Simulation summary

1. Al2 Ga1 V5, film with its surfaces parallel to the (100) planes, film thickness ca. 9 Å, Miller indices {110} in the underlying tetragonal lattice, Zn substitution at the outermost Al positions: DFT-PBEsol average distance from each atom to its closest neighbor 2.517 Å, z_max − z_min of the atomic positions 7.393 Å, distance from a substituted site to the nearest host atom in the film 2.540 Å
2. CoPt3, (111) film, about 11 Å thick, with Fe for the outermost Co: DFT-r2SCAN near-Fermi-level density of states (DOS, window half-width ≈ 0.2 eV) 0.828 states/eV per atom, spin polarisation in the vicinity of the Fermi level -21.37 %, maximum spin magnetic moment on a single atom 3.547 μB
3. Cs4Co2SeS3F2 [Cm]: DFT-HSE06 ρ_calc 5.262 g/cm³, average distance from each atom to its closest neighbor 2.637 Å, length of lattice vector a 23.77 Å, b-axis length 3.705 Å, unit cell dimension c 6.415 Å, β (conventional cell) 105.5 °
4. As1 Sc2 Te1 [R-3m]: PET-OMat-S (machine-learned potential) mean atomic volume 23 Å³ per atom
5. BiIn3Sb2Te9 [Cm]: rVV10 near-Fermi-level density of states (DOS, window half-width ≈ 0.4 eV) 0.335 states/eV per atom
6. ordered Ba0.5Ca0.5Au [P4/mmm], point defect Sr_Ca, substitution level 1/8: DFT-HSE06 (remark: doubtful: it includes the strain energy of another functional's geometry) substitution energy E_sub 0.1 eV
7. ferberite (FeWO4), (001)-oriented surface, 4.9-Å-thick slab: DFT-HSE06 conduction band minimum below the vacuum level 3.7 eV
8. Ag4 Al1 Co2 Cu1 [P4mm]: DFT-r2SCAN magnetic moment per atom 0.4 μ_B/atom
9. C1 F2 Y2 (11-20) [P-3m1], 7.3-Å-thick slab: r2SCAN+D3(BJ) E_surf 1.7 J/m²
10. Hg2SSe [R3m]: DFT-PBEsol mean atomic volume 27 Å³ per atom
11. Rh3 Sn4 [C2/m]: SevenNet-l3i5 (machine-learned potential) mean atomic volume 20 Å³ per atom
12. NbNiSn [F-43m], (110) surface, 12.6 Å film: r2SCAN+rVV10 E_surf 1.7 J/m²
13. monoclinic La2SiO5: DFT (LDA) (remark: doubtful: it includes the strain energy of another functional's geometry) formation enthalpy -3.7 eV/atom
14. As4 Ca2 Nb1 Ni3 [C222], point defect Sc_Ca, substitution level 1/6: PET-OMat-S (machine-learned potential) substitution energy E_sub 0.4 eV
15. Co1 Ga1 Mn1 Nb1, film with its surfaces parallel to the (110) planes, about 10 Å thick, with rhodium in place of the outermost cobalt: optB86b-vdW magnetic moment per atom 0.2 μ_B/atom
16. Bi1 Cu1 S3 Sr1 (010) [P21/m], 3.9-Å-thick slab: DFT-PBEsol conduction band minimum below the vacuum level 3.1 eV